DFT results

r²SCAN+rVV10 run on (101)-oriented alpha-cristobalite SiO₂ with 4.9 Q3 Si-OH surface sites per nm², band of the O-H stretch of OH bonded to Zr (one mode per cell) at the reacting site after the step Zr-O-H* + HfCl4 → Zr-O-HfCl3* + HCl (earlier: ZrCl4 binds at O-H and loses Cl as HCl, then H2O replaces the grafted group's Cl with OH, releasing HCl (three times)), 1.6 nm² per periodic cell (remark: not checked against measurements; the product may have lower forms) finished: infrared band strength per cell for out-of-plane polarisation = 33 km/mol
r²SCAN+rVV10 run on clean (2 × 1) Si(001) surface, band of the rock of AsH2 bonded to Si (one mode per cell) at the reacting site after the step AsH3(g) → AsH2* + H* (at the two atoms of one dimer (bare Si and bare C)), 2.4 nm² per periodic cell (remark: not checked against measurements; the product may have lower forms) finished: infrared band strength per cell for out-of-plane polarisation = 0.1 km/mol
rev-vdW-DF2 run on β-phase Si₃N₄ (0001) surface with areal densities of 6.0 NH₂/nm² and 6.0 NH/nm², band of the Si-N stretch of NH2 bonded to Hf and Si (3 modes per cell) at the reacting site after the step N-H* + HfI4 → N-HfI3* + HI, 1.5 nm² per periodic cell (remark: not checked against measurements; the product may have lower forms) finished: infrared band strength per cell for out-of-plane polarisation = 120 km/mol